Simulation summary

r2SCAN+rVV10 predicts that polar orthorhombic (Pca21) ZrO2 with Al on 6.25% of the cation sites and compensating vacancies on 1.56% of the O sites ((111) film at +2% biaxial strain, one quasi-random Zr30Al2O63 cell) (remark: the polar phase is strongly distorted) has an average AIM (Bader) charge of Al of 2.59 e, an average AIM (Bader) charge of Zr of 2.69 e and an average AIM (Bader) charge of O of -1.36 e.
HSE06+rVV10 on r2SCAN+rVV10 geometries gives one Fe atom on free-standing monolayer h-BN with a six-atom hole (one ring) whose 6 rim atoms each carry one H (remark: not checked against measurements; a lower path may be missing; assumes that the spin changes freely) an activation energy for penetration of the sheet from the site where it lands of 1.26 eV.
rev-vdW-DF2 gives Ru(CH3CH)Cp(CO)2 adsorbed on Ru(0001) (remark: some starts fell apart, so it may be short-lived) a maximum C-H bond length within the adsorbate of 1.17 Å and a maximum C-O bond length within the adsorbate of 1.27 Å.
r2SCAN+rVV10//rev-vdW-DF2 predicts that Ir(PF3)3* decomposition to Ir(PF3)2* + PF3* on an Si-terminated IrSi(011) slab with axes labelled so that b < a < c (remark: the same calculation in rev-vdW-DF2 missed its lab check; the saddle has no imaginary mode on a rigid slab) has an activation energy from the adsorbed reactant of 0.88 eV.
PBE0-D3(BJ) predicts that gaseous SiH2(NEt2)2 has a distance from the central Si to the ligand H atom of 1.490 Å, a distance from the central Si to the ligand N atom of 1.713 Å, an IAO atomic charge at the Si center of 1.03 e and a QTAIM charge on the central Si of 2.95 e.
CCSD(T)//ωB97X-D3(BJ) gives gaseous PCl2(NCO) (name: dichloro(isocyanato)phosphine) (remark: not checked against measurements) a vertical IP of 10.23 eV, an adiabatic ionization potential of 9.55 eV, an EA_ad of 1.40 eV and a negative-ion vertical detachment energy of 3.67 eV.
RPBE gives Mn on Ir's site in Ir (Fm-3m) a local magnetic moment of the Mn defect atom, positive when parallel to the cell's total moment of 2.90 μ_B.
RPBE//PBE0-D3(BJ) predicts that the gas-phase reaction AlH2(MeCp) → AlH + MeCpH (MeCpH: 1-methylcyclopentadiene) (remark: the same calculation in ωB97M-V missed its lab check on main-group barriers; a bond opens before this saddle, over an unknown barrier) has a one-step enthalpy of activation, 298 K of 184.4 kJ mol⁻¹.
PBE0-D3(BJ)//ωB97X-D3(BJ) gives gaseous TaClBr3 (name: tribromochlorotantalum) (remark: not checked against measurements) a vertical IP of 7.27 eV, an adiabatic ionization potential of 6.94 eV, an EA_v of 1.77 eV, an EA_ad of 2.00 eV and a negative-ion vertical detachment energy of 2.35 eV.
B3LYP-D4/C-PCM with no outer waters predicts that aqueous-phase [ZrCl3(H2O)4]+ (pentagonal bipyramidal, singlet) has a max. harmonic vib. freq. of 3817 cm⁻¹.
r2SCAN+rVV10 predicts that the reaction RuO4 → Ru* + O* + O* + O* + O* on pristine Mo(110) (1.12 nm² cell) (remark: this method missed its lab check on barriers) has an activation barrier from the adsorbed state of 2.84 eV and an apparent activation energy relative to the separated reactants of -6.07 eV.
BEEF-vdW on rev-vdW-DF2 geometries gives an ordered monolayer of the carboxylic acid C12H24O2 (R-COOH → RCOO* + ½ H2, R = undecyl) on clean cobalt (0001) surface (4.76 molecules per nm², 1 per cell) (remark: not checked against measurements; uncertain by about 0.2 μB) a change in the ferromagnetic slab's spin magnetic moment on monolayer formation of 0.0 μB per molecule.
CCSD(T)//ωB97X-D3(BJ) gives the gas-phase dissociation ZrCpH3 → ZrCpH2 + H (remark: not checked against measurements) a 0 K bond dissociation energy of 3.11 eV.
B2GP-PLYP-D3(BJ)//ωB97X-D3(BJ) gives the gas-phase dissociative electron attachment e⁻ + ZrHCl2 → ZrHCl + Cl⁻ (remark: not checked against measurements) a thermodynamic energy threshold E_thr at 0 K of 1.87 eV.
DFT (r2SCAN) predicts that H_i in a-In-Ga-Zn-O (In:Ga:Zn = 10:1:1) (177-atom sample no. 7) (remark: a learned potential made the glass; not checked against measurements) has a ⟨E⟩ over all O sites minus E of the most stable configuration found, charge state +1 of 0.80 eV and a SD of the energy over all O sites, q = +1 of 0.39 eV.
DD-RSH-CAM gives a Ba dopant on a B site (Ba_B) in hexagonal boron nitride (remark: this charge state isn't settled) a nearest-neighbor Ba-N distance (charge state -1) of 2.37 Å and a distance of the Ba atom from the lattice site, charge -1 of 1.15 Å.
r2SCAN+rVV10 gives a free-standing (010) slab of polar orthorhombic (Pca21) Hf0.5Zr0.5O2 with 6 cation layers (polar axis c, Hf and Zr in alternate planes, with 2 HF taken up on each face per 27 Å² cell) (remark: not checked against measurements) a film-center polar displacement along the bulk polar direction divided by the bulk polar displacement of 108 %, a mid-film cation–anion polar displacement (in-plane magnitude) of 0.310 Å and a magnitude of the cation off-centring relative to the anions, perpendicular to the surface, at the centre of the film of 0.000 Å.
RPBE//r2SCAN+rVV10 predicts that the reaction Si3H8(g) + H* → Si2H5* + SiH4(g) (exchange with a surface group; the molecule's Si atom gives one of its own H atoms to the leaving group, and takes the surface's) at a surface Ge atom on H-covered Ge(111) (1.25 nm² cell) (remark: not checked against measurements) has an adsorption energy before reaction (negative if bound) of 0.28 eV, a ΔE_rxn from the separated reactants to the separated products of -0.12 eV, a reaction energy from separated reactants to adsorbed products, before desorption of 0.01 eV and an E_des (product) of -0.13 eV.
PBE0-D3(BJ) gives gaseous Cr(C2Me2)(CO)5 (C2Me2: 2-butyne) a min. d(Cr-C) (central atom–ligand) of 1.835 Å, a maximum Cr-C distance between the central atom and its ligands of 2.447 Å, an IAO atomic charge at the Cr center of 0.37 e and a QTAIM charge on the central Cr of 1.15 e.
DFT (r2SCAN) predicts that an O atom (bonded to 2 In and 1 Ga; 3.69 Å from the defect) at interstitial H (charge +1; as a hydroxyl; nearest metals Zn at 2.5 Å, In at 2.8 Å, In at 2.8 Å, Ga at 3.0 Å and In at 3.1 Å) in amorphous phase of InGaZnO4 (270 K/ps quench) (remark: not checked against measurements; a learned potential made the glass; without the cell's charged background, about 0.2 eV higher per unit of positive charge; with the core hole its sign may differ) has a ΔEB(O 1s, initial state) with respect to the pristine-film O average of 0.14 eV and a ΔEB(O 1s, initial state) with respect to the same site in the defect-free cell of 0.07 eV.
DFT (r2SCAN) predicts that aluminum interstitial in amorphous Si4O5N2 (charge +1, mean over cells' lowest sites) (remark: this method missed its lab check; a learned potential made the glass) has a shortest interatomic distance from Al of 1.77 Å.
DFT (r2SCAN) predicts that aluminum in place of an copper atom in amorphous Cu50Ta50 (mean over sites) (remark: this method missed its lab check; a learned potential made the glass; only 2 sites gave a value; sites were chosen for an easy hop of the host's atom) has a vacancy-hop activation energy relative to Cu self-diffusion (migration barrier difference minus binding energy) of -0.18 eV.
PBE0-D3(BJ) gives the gas-phase reaction WF6(NCMe) → WF6 + MeCN (NCMe: acetonitrile) (remark: a ligand is only loosely held) a W-L bond length in the reactant (L = leaving ligand, bound through N) of 4.154 Å, a summed Wiberg-Mayer bond order to the departing ligand of 0.00, an atoms-in-molecules (AIM) charge on the leaving ligand in the reactant of 0.01 e and an electronic bond dissociation energy without fragment relaxation of 10 kJ mol⁻¹.
HSE06 on r2SCAN geometries predicts that an O vacancy (charge +1; the missing O was bonded to 2 Ga and 1 Zn; nearest metals Ga at 1.6 Å, Ga at 1.9 Å, Zn at 2.2 Å, Zn at 3.0 Å and Zn at 3.4 Å) in amorphous ternary oxide containing gallium and zinc in a mole ratio of 1 to 5 (remark: not checked against measurements; a learned potential made the glass; the structure isn't a minimum in HSE06; this form is never the stable one in HSE06) has a root-mean-square width of the entire electron spin resonance spectrum arising from indium, gallium and hydrogen hyperfine interactions of 45.1 mT, a residual In, Ga and H hyperfine-induced ESR width without the dominant nucleus (SD of the full spectrum about its centre) of 10.5 mT and an effective fraction of the ~150-atom cell over which the spin is delocalised (participation ratio) of 0.057.